c-Si (Fd-3m) at a substitutional Se doping level of 7.7×10²⁰ cm⁻³ (atomic fraction 1.56%), periodically repeated neutral dopants, lattice constants fixed at the undoped r2SCAN values / r2SCAN (remark: not checked against measurements) / calculated bandgap shift caused solely by the dopants' lattice strain: 0.005 eV
GaSb (space group F-43m) doped with 2.7×10²⁰ cm⁻³ Ge occupying 1.56% of the Sb sublattice, neutral dopant superlattice, r2SCAN+rVV10 cell parameters of the undoped host / r2SCAN (remark: not checked against measurements) / calculated bandgap shift caused solely by the dopants' lattice strain: 0.028 eV
Si (Fd-3m) with Zn on 1.56% of the Si sites (7.7×10²⁰ cm⁻³), periodic array of neutral dopants, at the undoped r2SCAN lattice / r2SCAN (remark: not checked against measurements) / calculated bandgap shift caused solely by the dopants' lattice strain: 0.002 eV
In2O3 (Ia-3) with Re on 3.12% of the In sites (9.5×10²⁰ cm⁻³), periodic array of neutral dopants, site beside 6 O, at the undoped r2SCAN lattice, site symmetry -3 / r2SCAN (remark: not checked against measurements) / calculated bandgap shift caused solely by the dopants' lattice strain: -0.008 eV